Calculated properties

According to r2SCAN+rVV10, melt-quenched amorphous Ta–La–O (18.8 at.% Ta, 13.6 at.% La and 67.5 at.% O) (remark: a learned potential made the glass) has a density of 7.33 g/cm³.
According to r2SCAN+rVV10, melt-quenched amorphous SiC6.5N0.833 (mass density 2.851 g cm⁻³) (remark: a learned potential made the glass; the alloy has partly unmixed; this method failed its lab check; its conductivities tend to be low) has a Allen-Feldman thermal conductivity at 300 K of 1.65 W/(m K) and a thermal diffusivity at 300 K of 0.812 mm²/s.
At the r2SCAN+rVV10 level, melt-quenched amorphous C:H (61 at.% C and 39 at.% H, mass density 1.654 g cm⁻³) (remark: a learned potential made the glass) shows a harmonic heat capacity (100 K) of 0.265 J/(g K), a harmonic heat capacity (150 K) of 0.446 J/(g K), a harmonic heat capacity (200 K) of 0.631 J/(g K), a harmonic heat capacity (250 K) of 0.820 J/(g K), a harmonic heat capacity (300 K) of 1.01 J/(g K) and a harmonic heat capacity (400 K) of 1.37 J/(g K).
At the r2SCAN meta-GGA level, melt-quenched amorphous Ga–Zn–Sn–O (34.9 at.% Ga, 2.8 at.% Zn, 2.4 at.% Sn and 59.9 at.% O) (remark: a learned potential made the glass) shows a static dielectric constant of 11.382.
According to r2SCAN+rVV10, melt-quenched amorphous SnTe7Se2 (remark: a learned potential made the glass) has a density of 5.610 g/cm³, a Young's modulus of 19.281 GPa, a mean coordination of 2.503, a mean bond length of 2.792 Å and a formation energy of 0.025 eV/atom.
At the r2SCAN with HSE06's shift level, amorphous Ge28Te47S25 (remark: a learned potential made the glass; this method failed a lab check: Tauc gap, between like materials) shows a theoretical Tauc gap of 0.835 eV.
At the r2SCAN meta-GGA level, a-FeCoCrB (atomic ratio Fe:Co:Cr:B = 39:31:10:20) (remark: a learned potential made the glass) shows a harmonic heat capacity (100 K) of 0.232 J/(g K), a harmonic heat capacity (150 K) of 0.331 J/(g K), a harmonic heat capacity (200 K) of 0.390 J/(g K), a harmonic heat capacity (250 K) of 0.427 J/(g K), a harmonic heat capacity (300 K) of 0.452 J/(g K) and a harmonic heat capacity (400 K) of 0.480 J/(g K).
According to r2SCAN+rVV10, melt-quenched amorphous GaGeTe (atomic ratio Ga:Ge:Te = 8:25:67) (remark: a learned potential made the glass) has a density of 5.39 g/cm³.
At the r2SCAN meta-GGA level, the point defect Rh_Al in melt-quenched amorphous Al2HfO5 (mean over sites) (remark: the same calculation in HSE06 failed its lab check; a learned potential made the glass) shows a transition level above valence band (+1/0) of 0.90 eV, a transition level above valence band (0/-1) of 2.25 eV and a transition level above valence band (-1/-2) of 3.35 eV.
At the r2SCAN with HSE06's shift level, amorphous Al61Si34B5 oxynitride with 42% N (remark: a learned potential made the glass) shows a theoretical Tauc gap of 5.192 eV and a refractive index at 633 nm of 1.809.
At the r2SCAN+rVV10 level, melt-quenched amorphous Sn–Zn–Hf–O (24.2 at.% Sn, 9.9 at.% Zn, 2.6 at.% Hf and 63.4 at.% O) (remark: a learned potential made the glass) shows a harmonic heat capacity (500 K) of 0.448 J/(g K) and a harmonic heat capacity (600 K) of 0.462 J/(g K).
According to r2SCAN meta-GGA, melt-quenched amorphous Si–Y–O–N (21.1 at.% Si, 16.6 at.% Y, 52.3 at.% O and 10 at.% N) (remark: a learned potential made the glass) has a formation energy of -2.995 eV/atom.
At the r2SCAN+rVV10 level, melt-quenched amorphous Zn–Al–In–Sn–O (13.4 at.% Zn, 13 at.% Al, 11.7 at.% In, 3.8 at.% Sn and 58.1 at.% O) (remark: a learned potential made the glass; this method failed its lab check; its conductivities tend to be low) shows a Allen-Feldman thermal conductivity (600 K) of 0.857 W/(m K).
According to r2SCAN+rVV10, melt-quenched amorphous Sn–W–Ga–O (21.5 at.% Sn, 6.1 at.% W, 4.5 at.% Ga and 67.9 at.% O) (remark: a learned potential made the glass) has a density of 6.494 g/cm³, a Young's modulus of 107.674 GPa, a mean coordination of the cations of 5.556, a mean bond length of 2.007 Å and a formation energy of -1.866 eV/atom.
At the r2SCAN meta-GGA level, melt-quenched amorphous Al–Si–O (22.6 at.% Al, 14.5 at.% Si and 62.9 at.% O) (remark: a learned potential made the glass) shows a static dielectric constant of 6.291.
According to r2SCAN with HSE06's shift, melt-quenched amorphous AsTeSe (atomic ratio As:Te:Se = 45:32:23) (remark: a learned potential made the glass) has a refractive index at 1550 nm of 3.672.